Calculated properties

Calculations on a surface Ru atom (bonded to 6 Al and 4 Ru, and to C of the adsorbate; 0.1 Å above the adsorbate-free surface's top heavy atom; one of 2 alike) beside intact adsorbed CH2 on clean RuAl(110) (surface coverage 1.00 nm⁻²) with r2SCAN on r2SCAN+rVV10 geometries yield an atoms-in-molecules (AIM) charge on Ru in the ground state of -1.32 e and a final-state partial charge on Ru from Bader analysis, including the charge of the core hole of -1.27 e. Calculations on the reaction Si-H* + MoO2Cl2 → Si-Cl* + MoHO2Cl on hydrogen-terminated 4H-SiC(0001) surface with one H bonded to each topmost Si (cell footprint 0.98 nm², gas pressure set to 10 Pa) with transition-state theory on optB88-vdW//r2SCAN+rVV10 (remark: r2SCAN+rVV10 missed its lab check on sticking probabilities; on the hexagonally stacked one of this polytype's two terraces; with estimated vibrations) yield a log10 of the net rate per site in s⁻¹ at 150 °C, ignoring competing reactions of -16.1, a log10 of the net rate per site in s⁻¹ at 250 °C, ignoring competing reactions of -13.1, a log10 of the net rate per site in s⁻¹ at 350 °C, ignoring competing reactions of -11.1 and a log10 of the net rate per site in s⁻¹ at 450 °C, ignoring competing reactions of -9.6. With ωB97M-V/SMD//B3LYP-D4, we obtain for the splitting of the Si–O linkage of Si(OSiH3)2(NH2)-OSiH3 (a molecular model of silicon oxynitride) by the OH⁻ anion in aqueous media (3 additional explicit H₂O, etchant at 1 mol L⁻¹, associative reaction path) (remark: this method missed its lab check; the change with temperature is unreliable) a Gibbs free energy barrier at 80 °C (largest rise from the reactants or any preceding minimum) of 56.9 kJ/mol and a lg(k/s⁻¹) per bond from Eyring theory at 80 °C and c(etchant) = 1 mol/L of 4.5. Calculations on near-interfacial H_i defect in an a-HfO2/a-InGaZnO4 stack (host a-HfO2, depth from interface 1: 1.3 Å, bonded neighbors: 1 O at q = +1, 2 Hf at q = -1) with HSE06 hybrid DFT (remark: one site in one model; shallow levels aren't counted) yield a Fermi-level-independent charge state in the band gap of amorphous InGaZnO4 of 1 e. Calculations on the 96 O atoms in amorphous indium-zinc oxide (2:1 In:Zn) (pristine, quenched model 1) with r2SCAN meta-GGA (remark: not checked against measurements; a learned potential made the glass) yield a one-sigma scatter of initial-state 1s BE shifts among O atoms of 0.29 eV, a most negative O 1s core-level binding-energy shift from the average (initial-state approximation) of -0.59 eV and a highest O 1s binding energy shift from the atoms' average in the initial-state approximation of 0.78 eV. With transition-state theory on optB88-vdW//r2SCAN+rVV10, we obtain for (cyclopentadienyl)tris(dimethylamido)hafnium adsorbed on a full inhibitor layer of acetic acid (bound by AcOH → C2H3O2* + ½ H2; 7.6 per nm²), less one molecule per cell, on Ru(0001) (clean surface) (cell footprint 1.57 nm², gas pressure set to 10 Pa) (remark: not checked against measurements; with estimated vibrations) a log10 of the equilibrium fractional coverage by the intact molecule at 250 °C, ignoring reactions of -8.3. Calculations on MoO2Br2* → MoOBr2* + O* on Mo(110) with harmonic transition-state theory on RPBE//rev-vdW-DF2 (remark: it probably has a faster way to split; further bonds break past the saddle) yield a lg(k_fwd/s⁻¹) at 200 °C of 9.2, a lg(k_fwd/s⁻¹) at 300 °C of 9.8, a lg(k_fwd/s⁻¹) at 400 °C of 10.2, a log10 of the reverse rate constant in s⁻¹ at 300 °C, per site at unit coverages of 8.0 and a log10 of the fraction of gas-phase collisions with the surface that lead to reaction at 300 °C of 0.0. Calculations on CH3NC(CH3)NCH2(ads) on CoAl(110) with Al/Co termination with RPBE//rev-vdW-DF2 (remark: the same calculation in rev-vdW-DF2 missed its lab check) yield an E_ads (negative if bound) of -1.22 eV and a reaction energy to form it from the gases CH4, NH3 and H2 of 5.57 eV. With ωB97X-D3(BJ), we obtain for an intermediate of the gas-phase ligand exchange Ru(CH3)Cp(CO)2 + AlH3 → RuH(CH3)(CO)2 + AlH2Cp (singlet, with both the old and the new bonds) a scissile Ru–C bond distance of 2.55 Å, a Ru-C Mayer bond order (bond broken by the reaction) of 0.51, a scissile Al–H bond distance of 1.78 Å, an Al-H Mayer bond order (bond broken by the reaction) of 0.48, a r(Ru–H) for the bond made in the reaction of 1.74 Å and a bond order (Mayer) of the Ru–H bond formed on going from reactants to products of 0.44. Calculations on the gas-phase dissociation Zr(OtBu)2 → Zr(OtBu) + OtBu with r2SCAN-D4//ωB97X-D3(BJ) (remark: not checked against measurements) yield a bond dissociation energy at 0 K of 5.00 eV. Calculations on an isolated pair of neutral S and Br atoms (lowest electronic state found) with scalar-relativistic r2SCAN yield a HOMO energy at 0.5 Å of -2.72 eV, a HOMO energy at 0.6 Å of -3.96 eV, a HOMO energy at 0.7 Å of -3.80 eV, a HOMO energy at 0.8 Å of -2.90 eV, a HOMO energy at 0.9 Å of -2.96 eV and a HOMO energy at 1 Å of -3.04 eV. With unimolecular rate theory on ωB97M-V//PBE0-D3(BJ), we obtain for gaseous SiBr2 (10 Pa in 100 Pa N2) (remark: this method missed its lab check on main-group rates) an upper-limit log10 k_tot (k_tot in s⁻¹), single-step unimolecular dissociation, all channels, 100 °C of -39.8, an upper-limit log10 k_tot (k_tot in s⁻¹), single-step unimolecular dissociation, all channels, 200 °C of -29.4, an upper-limit log10 k_tot (k_tot in s⁻¹), single-step unimolecular dissociation, all channels, 300 °C of -22.6 and an upper-limit log10 k_tot (k_tot in s⁻¹), single-step unimolecular dissociation, all channels, 400 °C of -17.9. Calculations on Ti(CH3)(NH2)Cl3(a) → Ti(CH3)(NH)Cl3(a) + H(a) on TiN(100)-N/Ti with rev-vdW-DF2 yield a d_TS(N-H), breaking bond of 1.42 Å, a ν‡ (magnitude of the imaginary frequency, fixed slab) of 1369 cm-1, a Bader charge on the adsorbate in the transition state (net) of -1.00 e and a ZPVE correction to the forward barrier height of -0.17 eV. Calculations on the removal of one surface atom as ZnF2(g) on surface obtained by adsorbing 6.0 HF per nm² on bare a-InGaZnO4 (lateral cell area of 1.16 nm²) with RPBE//r2SCAN+rVV10 (remark: not checked against measurements; a rebuilt layer, which a real surface needn't reach; an upper bound; one patch of a glass that a learned potential made) yield a removal energy of the most easily removed site found, with surface species providing any ligands of 2.78 eV. With optB88-vdW//rev-vdW-DF2, we obtain for NH* → H* + N* on Ru/Si-terminated CsCl-type RuSi(110) (remark: not checked against measurements) a reaction energy with each species adsorbed separately of 0.62 eV. Calculations on gaseous ZnHI (name: hydridoiodozinc) with ωB97M-V//ωB97X-D3(BJ) yield an I 5p AO contribution to the ionized MO (vertical ionization) of 98 % and a √⟨r²⟩ of the orbital emptied upon vertical ionization of 1.5 Å.